First-principles data

Task: estimate the PBEsol+DMFT result for the (100) surface of Fe3Ni [Immm] (8.6 Å film).
Answer: largest long-lived d-shell local moment in the paramagnetic state 2.717 Bohr magnetons and largest instantaneous d-shell magnetic moment 2.873 Bohr magnetons

Task: estimate the PBEsol+DMFT result for Pd$_{4}$Te [No. 114].
Answer: largest long-lived d-shell local moment in the paramagnetic state 0.012 Bohr magnetons, largest instantaneous d-shell magnetic moment 0.648 Bohr magnetons and quasiparticle mass renormalization 1.053

Q: What does PBEsol+DMFT give for the (110) surface of VBaS$_{3}$ [No. 20] (film thickness 17.2 Å)?
A: The largest long-lived d-shell local moment in the paramagnetic state is 1.006 Bohr magnetons, the largest instantaneous d-shell magnetic moment is 1.887 Bohr magnetons and the quasiparticle mass renormalization is 2.995.

Q: What does PBEsol+DMFT give for Co3Si [Cmcm]?
A: The largest long-lived d-shell local moment in the paramagnetic state is 0.792 Bohr magnetons, the largest instantaneous d-shell magnetic moment is 1.580 Bohr magnetons and the quasiparticle mass renormalization is 1.940.

Task: estimate the PBEsol+DMFT result for PtPd$_{8}$Fe$_{2}$ [No. 12].
Answer: largest long-lived d-shell local moment in the paramagnetic state 3.031 Bohr magnetons and largest instantaneous d-shell magnetic moment 3.134 Bohr magnetons

Q: What does PBEsol+DMFT give for L12 Rh$_{3}$Ti?
A: The largest long-lived d-shell local moment in the paramagnetic state is 0.092 Bohr magnetons and the largest instantaneous d-shell magnetic moment is 1.556 Bohr magnetons.

Q: What does PBEsol+DMFT give for a S dopant on a P site (site 1 of 3) in Co$_{12}$Y$_{2}$P$_{7}$ [No. 174] (sublattice concentration 1/14)?
A: The largest long-lived d-shell local moment in the paramagnetic state is 0.415 Bohr magnetons and the largest instantaneous d-shell magnetic moment is 1.459 Bohr magnetons.

Q: What does PBEsol+DMFT give for O3-TiNaS$_{2}$ [No. 166]?
A: The largest long-lived d-shell local moment in the paramagnetic state is 0.405 Bohr magnetons and the largest instantaneous d-shell magnetic moment is 1.540 Bohr magnetons.